Computed values

| Crystal | Symmetry | System | Theory | Remark | Result |
|---|---|---|---|---|---|
| ScGa2AlO6 | R3 | - | SevenNet-0 (machine-learned potential) | - | K_0 196 GPa |
| MgZn4S5 | R3m | - | PBE+D4 | - | m_e* 0.18 mₑ |
| Ti2HfMoC4 | No. 12 | -2.4% uniaxial strain along [010] | PBEsol | - | electronic density of states near the Fermi level (within about 0.2 eV) 0.332 states/eV per atom; strain energy E_s 9.372 meV atom⁻¹; uniaxial stress σ (positive in tension) -11.80 GPa |
| rock-salt TiN | No. 225 | at 12 GPa | PBEsol | without LO-TO splitting | top zone-centre optical mode 579 cm-1 |